First-principles data

orthorhombic Sn3S in Pmm2 was studied in r2SCAN+rVV10, where its wavelength at the reflectance minimum equals 570 nm and its reflectance at the dip equals 56 %.
tetragonal Ta4CoSi in P4/mcc was studied in r2SCAN, where its Drude plasma frequency equals 2.39 eV, its Fermi-surface rms average of v_F equals 2.18 ×10⁵ m/s, its ρ·λ equals 21.9 ×10⁻¹⁶ Ω m², its ħω_p,min equals 2.16 eV, its largest principal plasma frequency equals 2.79 eV and its ρλ product along the best axis equals 19.9 ×10⁻¹⁶ Ω m².
rhombohedral Rb4K3AgF8 in R-3m was studied in r2SCAN, where its conduction-band effective mass parallel to the ab plane equals 0.67 mₑ and its electron effective mass along c equals 0.64 mₑ.
K2PbPuTe4 in P2/m was studied in r2SCAN+rVV10, where its effective mass of electrons at an angle of 14° to the crystallographic c axis equals 16 mₑ, its electron effective mass along [010] equals 19 mₑ and its m_n* at 14° to the bc-plane normal equals 34 mₑ.
Within r2SCAN, LaAgSbF in P4/nmm is found to have a principal EFG component V_zz at the La site of 8.81 ×10²¹ V/m², an EFG asymmetry (La) of 0.00, a magnitude of e²qQ/h at the La site of 43.9 MHz, a highest La NQR frequency of 9.40 MHz, a principal EFG component V_zz at the Ag site of -1.19 ×10²¹ V/m² and an EFG asymmetry (Ag) of 0.00.
Within r2SCAN+rVV10, CaLa3Y3Se8 in R-3m is found to have a hyperbolic window width of 0.00 eV and a ⟨ε_2^inter⟩ (800–2500 nm) of 2.3.
Within r2SCAN, Li6FeN4 in P42/nmc is found to have a V/N of 9.0 A^3/atom.
Y2TiIr3Si4 in P-4m2 was studied in r2SCAN, where its optical absorption per unit volume of a small spherical particle in water between 400 and 700 nm equals 19 μm²/μm³ and its optical absorption per unit volume of a small spherical particle in water between 700 and 1350 nm equals 6.1 μm²/μm³.